Crystal & Functional & Newly formed Ta–C bond distance in product 1 [angstrom] & Mayer bond index for the Ta-C bond formed in the first product & net atomic charge of Ta in the first product by Hirshfeld partitioning [e] & d(Ga–Cl) of the new bond in the second product [angstrom] & BO_Mayer(Ga–Cl) of the new bond in product 2 & Hirshfeld charge at the Ga center of the second product [e] \\
\hline
bimolecular gas-phase exchange TaCl$_{5}$ + Ga(CH$_{3}$)$_{3}$ → Ta(CH$_{3}$)Cl$_{4}$ + Ga(CH$_{3}$)$_{2}$Cl & ωB97X-D3(BJ) & 2.13 & 1.11 & 0.63 & 2.17 & 1.04 & 0.53 \\